Computed values

When the Ga PKA in ordered In0.5Ga0.5As (CuAu-ordered ZB, knock-on atom with 4 As neighbours, 144-atom box at 0 K, near-[111] recoil (≈3° off), 5° off the nearest bond, undeflected path passing 0.2 Å from the As atom 2.5 Å ahead, single 13.1 eV recoil run) is calculated with r2SCAN molecular dynamics, the kinetic energy of the primary knock-on atom at 57.5 fs is 0.66 eV, the kinetic energy of the primary knock-on atom at 87.9 fs is 0.23 eV, the kinetic energy of the primary knock-on atom at 131 fs is 0.04 eV, the kinetic energy of the primary knock-on atom at 196.89 fs is 0.10 eV, the kinetic energy of the primary knock-on atom at 294.39 fs is 0.08 eV and the kinetic energy of the primary knock-on atom at 436.89 fs is 0.13 eV.
We ran r2SCAN molecular dynamics on the Hf PKA in HfO2 (baddeleyite-type P2_1/c (a < b < c, β = 99°), 7-fold coordinated by O, 192 atoms, T = 0 K, PKA direction [-0.6 -0.44 1], 25° from the direction toward a bonded neighbour, passing 0.9 Å from the O atom 2.0 Å ahead, one run at E_PKA = 17.2 eV) (remark: may be off, as a trajectory didn't conserve energy well) and found that its kinetic energy of the primary knock-on atom at 10.55 fs is 14.91 eV, its kinetic energy of the primary knock-on atom at 13.35 fs is 13.54 eV, its kinetic energy of the primary knock-on atom at 19.43 fs is 10.14 eV, its kinetic energy of the primary knock-on atom at 28.18 fs is 6.34 eV, its kinetic energy of the primary knock-on atom at 42.31 fs is 2.59 eV and its kinetic energy of the primary knock-on atom at 61.06 fs is 0.61 eV.
We ran r2SCAN molecular dynamics on the N PKA in GaN (P63mc, No. 186) (wurtzite phase, primary knock-on atom with 4 Ga nearest neighbors, 192-atom simulation cell, T = 0 K, initial velocity along [-0.37 1 -0.63 0.32], 20° from the vector to a nearest neighbor, aimed 0.7 Å wide of the Ga atom 1.8 Å ahead, one 29.7 eV recoil event) and found that its kinetic energy of the primary knock-on atom at 2.78 fs is 24.50 eV, its kinetic energy of the primary knock-on atom at 3.92 fs is 17.81 eV, its kinetic energy of the primary knock-on atom at 5.11 fs is 10.36 eV, its kinetic energy of the primary knock-on atom at 8.22 fs is 13.46 eV, its kinetic energy of the primary knock-on atom at 12.12 fs is 13.85 eV and its kinetic energy of the primary knock-on atom at 17.91 fs is 10.62 eV.